Simulation summary

When an isolated Al adatom at the A step of stepped Cu(111) (square microfacet) is calculated with DFT-PBEsol (remark: the same calculation in r2SCAN+rVV10 missed its lab check on metal adatoms), the adatom binding energy at the foot of the step, relative to the free atom (negative if bound) is -4.302 eV.